DFT results

NiRh2Sb3Te3 in Pmn21; r2SCAN; formation energy: -0.4 eV per atom
Tm₃Ni₂In₄ in No. 189; r2SCAN; formation energy: -0.5 eV per atom
Nb2CS2 in R-3m; r²SCAN+rVV10; formation energy: -1.1 eV per atom
ordered K₀.₅Li₀.₅Ir₂B₂ in No. 123; PBE; formation energy: -0.3 eV per atom
RbLiTl2O4 in R3m; r2SCAN; formation energy: -1.2 eV per atom
WRe2Os2 in R-3m; r2SCAN; formation energy: 0.0 eV per atom
HgBe₁₅S₁₆ in No. 217; r2SCAN; formation energy: -1.1 eV per atom
Y₂CuO₂I₃ in No. 6; r²SCAN+rVV10; formation energy: -2.3 eV per atom
BaAlGeH in No. 156; r²SCAN+rVV10; formation energy: -0.7 eV per atom
ordered CaHf₀.₅Zr₀.₅Sb in No. 115; r2SCAN; formation energy: -0.9 eV per atom
PaOS in P4/nmm; PBE; formation energy: -2.7 eV per atom
Rh6AgGe3As in P-6m2; r2SCAN; formation energy: -0.4 eV per atom
Mg₂Ni₆B in No. 225; r2SCAN; formation energy: -0.2 eV per atom
Tb2Al3C3H2 in R3m; r2SCAN; formation energy: -0.5 eV per atom
Zn2SiO4 in I-42d; r2SCAN; formation energy: -2.2 eV per atom; vs experiment: Zn2SiO4 (R-3): formation enthalpy -1636.7 kJ/mol (298 K)
Pt₇Rh₂Te₈ in No. 160; r²SCAN+rVV10; formation energy: -0.3 eV per atom
Mg(OH)I in Pnma; r²SCAN+rVV10; formation energy: -1.6 eV per atom
TiVN₂ in No. 194; r2SCAN; formation energy: -1.5 eV per atom
NiRhAs in P4/nmm; r2SCAN; formation energy: -0.4 eV per atom
brannerite-type CdV₂O₆ in No. 12; r²SCAN+rVV10; formation energy: -2.3 eV per atom
Te₂SeI₂ in No. 166; optB86b-vdW; formation energy: 0.1 eV per atom
Nb₅AlSn₃ in No. 63; r2SCAN; formation energy: -0.1 eV per atom
Tm2S3 in Pnma; r2SCAN; formation energy: -2.4 eV per atom
CsCl-type ZrZn; r²SCAN+rVV10; formation energy: -0.3 eV per atom